First-principles data

(1 0 -1)-oriented 1T''-NbTe2 surface, outermost layer Te, subsurface Nb by r2SCAN+rVV10 → work function φ 5.04 eV